Simulation summary

A substitutional lead impurity at the tin site (Pb_Sn) in Sn2IrZr6 (P-62m) (1 in 6) was studied in MVS, where its density of electronic states g(E) within roughly 0.4 eV on either side of the Fermi level equals 0.840 states/eV per atom.

A neutral zinc-on-scandium antisite (Zn_Sc) (next to 3 Sc, 1 Y and 12 Zn) in Zn8Sc3Y (P3m1) (36-atom cell) was studied in HSE06 hybrid DFT, where its density of electronic states g(E) within roughly 0.4 eV on either side of the Fermi level equals 0.489 states/eV per atom.

A substitutional arsenic impurity at the silicon site (As_Si) in Pd2Si (Fm-3m) (1 in 8) was studied in MS-B86bl, where its density of electronic states g(E) within roughly 0.4 eV on either side of the Fermi level equals 0.499 states/eV per atom.

Within r2SCAN meta-GGA, Rh2Co6Ru (Immm) is found to have a density of electronic states g(E) within roughly 0.4 eV on either side of the Fermi level of 1.548 states/eV per atom.

Within DFT (PBEsol), Zr4Ta2Si4C (C2/m) is found to have a density of electronic states g(E) within roughly 0.4 eV on either side of the Fermi level of 0.459 states/eV per atom, a VRH shear modulus G of 47.46 GPa, a VRH-averaged elastic modulus E of 124.3 GPa, a highest zone-center phonon frequency of the computed cell of 600.5 cm^-1, a mixing enthalpy with respect to C2/m Zr4Ta2C5 and C2/m Zr4Ta2Si5 of 41.78 meV/atom and a polycrystalline Poisson's ratio ν (Hill average) of 0.309.

Within HSE06 hybrid DFT, a substitutional manganese impurity at the magnesium site (Mn_Mg) (7-fold site) in Sn3Mg6Ba2 (P31m) (1 in 18) is found to have a density of electronic states g(E) within roughly 0.4 eV on either side of the Fermi level of 0.298 states/eV per atom, an electron spin polarization in an energy window around E_F of -1.45 %, a total spin magnetic moment of the cell of 4.242 Bohr magnetons and a highest spin moment of any atom of 4.691 Bohr magnetons.

SnCu3 (P63/mmc) was studied in optB88-vdW, where its density of electronic states g(E) within roughly 0.4 eV on either side of the Fermi level equals 0.257 states/eV per atom.

Within r2SCAN+SOC, the neutral germanium self-interstitial (Ge_i) in PdIr3Ca2Ge4 (P-4m2) (30-atom cell) is found to have a density of electronic states g(E) within roughly 0.4 eV on either side of the Fermi level of 0.450 states/eV per atom.